Simulation summary

Crystal	Space group	Method	Percentage of magnetic-ion-derived states at the poorer edge of the DMFT gap Eg, reported as 0 if Eg is zero or set by a wide band [%]
Mo₂LiO₄	Imma	PBEsol+DMFT at 600 K	0.00